First-principles data

diamond (C), C–Al complex (C_i–Al_C), charge -2, spin 1/2, about Cs symmetry, nucleus: C with 4 C at 1.39 to 1.55 Å, 1.39 Å from the atom with the most spin; DD-PBE0 on HSE06 geometries; carbon-13 contact hyperfine coupling -21.6 MHz; axial component b of the carbon-13 hyperfine tensor (A∥ = a + 2b) -1.68 MHz; ∫(ρ↑ − ρ↓) dV over the atom's Voronoi cell 0.005 electrons
4H-SiC [P63mc], Cl on C's site next to Ti on Si's site, 4H polytype, charge 0, spin 1/2, on the quasi-cubic site of C and the quasi-cubic site of Si, about Cs symmetry, nucleus: C with 4 Si at 1.87 to 1.89 Å, 4.05 Å from the atom with the most spin, mean of 2 alike; r2SCAN on HSE06 geometries (remark: the ground state is unsure; in a test radical the isotropic part was over 25% off the all-electron value); carbon-13 contact hyperfine coupling 16.6 MHz; axial component b of the carbon-13 hyperfine tensor (A∥ = a + 2b) 1.02 MHz